r2SCAN meta-GGA gives Ba1 Hf1 K3 Nb6 O21 Rb3 (R3) an atomic volume of 13.4 Å³ per atom. r2SCAN meta-GGA predicts that Au1 Ga1 Te2 (100) (I4̄2d) (remark: perhaps lowered by a distortion) has a surface energy of 0.22 J m⁻². HSE06 hybrid DFT gives B6 Cr1 Li2 Mg1 P12 Re2 (Cmc2₁) a formation energy per atom of -0.46 eV atom⁻¹. r²SCAN+U, with HSE06's ε∞ predicts that Mg1 Ni1 O7 P2 (P1) has a g_33,max of 93.6 mV m/N, a maximum electromechanical coupling coefficient k_t² of 4.0 %, a k²_max (thickness-shear mode) of 10.0 % and a maximum energy harvesting figure of merit e31,f²/ε of 10.2 GPa.